Computed values

Cd substituting for Zn in Cu2ZnGeTe4 (space group I-4) (1 in 4) was studied in hybrid DFT (HSE06) (remark: doubtful), where its calculated largest energy gap near the Fermi level equals 0.693 eV.
Within DFT (r2SCAN), a two-dimensional (2D) nanosheet of ReS₄W (space group P1̄) (2-layer stack) is found to have an E_vac − E_VBM of 5.9 eV.
Within PET-OMat-S (machine-learned potential), Zr2Ti3C4N (space group Immm) is found to have an E_f of -1.0 eV per atom.
Within DFT (r2SCAN), AlS (space group Fm3̄m) is found to have an average volume per atom of 17 Å3/atom.
Rb2NiCl5 (space group I4mm) was studied in WC, where its maximum atom-resolved spin moment equals 0.691 μB.
Within HISS+SOC, the (010) surface of Na2HOBr (space group P21/m) (5.6 Å film) is found to have a calculated lowest direct bandgap of 5.128 eV.
Within rVV10, Ge substituting for Bi in Sr3Bi2Se6 (space group R-3m) (1 in 6) (remark: doubtful: the moment doesn't fit the electron count, so bands are partly filled on this k-mesh) is found to have a total spin magnetic moment of the cell of 0.875 μB and a maximum atom-resolved spin moment of 0.125 μB.
The Ag(Au) defect (next to 12 Pd) in Au₃Pd₈ (space group C2/m) (1/9 substitution) was studied in DFT (r2SCAN), where its substitutional energy equals 0.1 eV.